Simulation summary

[r2SCAN] La3Ni2Zn7 (R-3m): lightness in the CIE L*a*b* color space = 84, CIELAB a* = -2, b* (CIELAB color) = 3, C*_ab = 3
[r²SCAN+SOC] Cs3Y2I9 (P63/mmc): r2SCAN E_g w/ SOC = 2.72 eV
[r2SCAN] orthorhombic Ti₂AuN (Cmcm): density of states at the Fermi level = 0.36 per eV per atom
[r²SCAN+rVV10] monoclinic CsSrTaSe₄ (P2₁/m): minimum Ta–Se interatomic distance = 2.38 Å, minimum Sr–Se interatomic distance = 3.15 Å, minimum Cs–Se interatomic distance = 3.57 Å
[r2SCAN] orthorhombic Au₂Zn₂Ga (Pmmn): resistivity × MFP, worst axis = 14.6 ×10⁻¹⁶ Ω m²
[r2SCAN] Y2MgRu5B2 (P4/mbm): EFG V_zz (B) = 0.28 ×10²¹ V/m², quadrupole asymmetry parameter for boron = 0.23, size of the B NMR quadrupolar coupling C_Q = 0.272 MHz, B NQR frequency ν_NQR (highest line) = 0.137 MHz
[r2SCAN] tetragonal CuMgInF₆ (P4₂nm): shear modulus G = 22.9 GPa, elastic modulus (E) = 62.9 GPa, negative ratio of transverse to axial strain = 0.38, density ρ = 4.61 g/cm³, bulk modulus −V(∂P/∂V) = 81.9 GPa, Ranganathan–Ostoja-Starzewski anisotropy index = 1.6
[r2SCAN] barite-type lead chromate: average atomic basin volume of lead from Bader analysis = 21.1 Å^3, average atomic basin volume of chromium from Bader analysis = 7.0 Å^3, average atomic basin volume of oxygen from Bader analysis = 15.0 Å^3
[r2SCAN] tetragonal Ca₂RhGa₁₂ (P4/mmm): average imaginary part of the interband relative permittivity (800–2500 nm) = 35
[r2SCAN] orthorhombic Y₃Mg₄Pd₄ (Immm): incompressibility = 75 GPa
[r²SCAN+SOC] orthorhombic MnTiSb₂O₈ (Cmmm): magnetocrystalline anisotropy constant = 0.039 MJ/m³, magneto-crystalline anisotropy energy E_MCA = 0.033 meV per magnetic atom
[r²SCAN+U] orthorhombic CuPdGaO₄ (Imma): copper 3d occupation number per atom = 9.7, copper 3d band centre (filled states only, valence band top at zero) = -1.12 eV, palladium 4d occupation number per atom = 8.0, palladium 4d band centre (filled states only, valence band top at zero) = -4.23 eV, gallium 4s occupation number per atom = 0.5, gallium 4s band centre (filled states only, valence band top at zero) = -6.55 eV